Simulation summary

Q: What does PBEsol give for neutral Pt on the Si site in ScPt5Si (P4/mmm) (28-atom supercell)?
A: The density of states within about 0.4 eV of the Fermi energy is 0.509 states/eV per atom.

Q: What does HSE06 give for the (001) surface of Ag8Sn (I4/mmm) (8.1 Å film) (remark: doubtful: it includes the strain energy of another functional's geometry)?
A: The surface energy σ is 0.79 J/m^2.

Q: What does HSE12 give for the (110) La4CuZn surface (P4/mmm) (film thickness 10.5 Å)?
A: The calculated electronic band gap is 0.00 eV.

Task: estimate the r2SCAN+rVV10 result for SrGe2P2 (R-3m).
Answer: volume 21.8 Å³/atom

Task: estimate the vdW-DF2 result for a neutral Co vacancy in MgZrCo4 (F-43m) (24-atom supercell) (remark: doubtful).
Answer: cell spin magnetic moment 12.05 μ_B

Q: What does PET-OMAD-S (machine-learned potential) give for V7PbAl4C4 (Cm) (long dopant–dopant distance)?
A: The pair binding energy (negative = bound) is -0.453 eV.

Task: estimate the LDA result for SiSn (I-4m2).
Answer: density of states within about 0.4 eV of the Fermi energy 0.086 states/eV per atom

Task: estimate the rev-vdW-DF2 result for a neutral Rb interstitial in Rb2Te5 (C2/m) (28-atom cell, Rb-rich) (remark: doubtful).
Answer: E_form -0.03 eV

Task: estimate the PBEsol result for ordered Sn0.4Ge0.6Se0.2Te0.8 (R3m).
Answer: average electron effective mass 0.22 m₀

Task: estimate the PBEsol result for ordered Cd0.4Zn0.6S0.4Se0.6 (R3m).
Answer: stiffness matrix element C13 41.64 GPa, stiffness matrix element C33 113.7 GPa, stiffness matrix element C44 19.79 GPa, Poisson's ratio (Voigt–Reuss–Hill average) 0.336, longitudinal sound velocity vl (polycrystalline) 4.249 km s⁻¹ and polycrystalline transverse sound velocity 2.114 km s⁻¹

Task: estimate the MVS result for Au substituting for Pd in Rh2PdAl3 (P4/mmm) (1/4 substitution).
Answer: density of states within about 0.4 eV of the Fermi energy 0.308 states/eV per atom

Task: estimate the PET-MAD-S 1.6+D3(BJ) (machine-learned potential) result for WMoS2Se2 (P2/m).
Answer: compression modulus 51 GPa

Task: estimate the HSE06 result for the (010) ordered In1.5Al0.5NAs surface (Cm) (film thickness 7.3 Å) (remark: doubtful: it includes the strain energy of another functional's geometry).
Answer: surface energy σ 0.31 J/m^2

Q: What does vdW-DF3-opt1 give for ordered CuIn0.5Al0.5S2 (I-42m)?
A: The mh* (harmonic average over directions) is 0.355 m₀.

Task: estimate the r2SCAN+rVV10 result for the (010) surface of PbSnSTe (Cm) (6.4 Å film).
Answer: surface energy σ 0.50 J/m^2

Q: What does r²SCAN give for the (100) ordered Zr0.5Ti1.5Ge surface (I4mm) (film thickness 5.6 Å)?
A: The electron work function is 3.76 eV.

Task: estimate the PBEsol result for a neutral Sc vacancy (3-fold site) in Sc5Ir3 (P63/mcm) (32-atom supercell).
Answer: density of states within about 0.4 eV of the Fermi energy 0.753 states/eV per atom

Task: estimate the HISS result for the (11-20) ordered Hg0.2Zn0.8Se0.2Te0.8 surface (R3m) (film thickness 6.4 Å).
Answer: electron affinity 3.42 eV

Q: What does r2SCAN+SOC give for neutral Nb on the Pt site in Nb6VPt (I4/mmm) (32-atom supercell)?
A: The density of states within about 0.4 eV of the Fermi energy is 0.973 states/eV per atom.

Task: estimate the DD-RSH-CAM result for KAgZrF6 (P312).
Answer: calculated maximum gap around the Fermi energy 9.948 eV and calculated energy gap between occupied and unoccupied states 9.948 eV

Task: estimate the PBEsol result for the (110) surface of BaSiF6 (Fm-3m) (9.0 Å film).
Answer: surface energy σ 0.50 J/m^2

Task: estimate the PBEsol result for Au3O4 (P21/c).
Answer: density of states within about 0.4 eV of the Fermi energy 0.382 states/eV per atom, G_VRH 28.97 GPa, E_Hill 77.78 GPa, Poisson's ratio (Voigt–Reuss–Hill average) 0.342, longitudinal sound velocity vl (polycrystalline) 3.280 km s⁻¹ and polycrystalline transverse sound velocity 1.605 km s⁻¹

Q: What does HSE06 give for Rb3AuSn4 (Pmmn)?
A: The calculated electronic band gap is 0.99 eV.

Task: estimate the WC result for Cu substituting for Ni in Hf2Ni (I4/mcm) (12.5% Cu).
Answer: density of states within about 0.4 eV of the Fermi energy 1.137 states/eV per atom